Calculated properties

| Formula | System | Method | Remark | Direct non-radiative multiphonon capture cross-section for electrons at room temperature, defect initially in charge state -2 [cm²] |
|---|---|---|---|---|
| baddeleyite-type HfO$_2$ | W$_{\mathrm{Hf}}$–H$_{\mathrm{i}}$ center, total magnetic moment 1 μB for q = -2 and 0 μB for q = -3 | DD-r2SCAN + one-dimensional multiphonon theory with HSE06 coupling | such values missed their lab check badly, and real capture can be far faster | 1.8e-18 |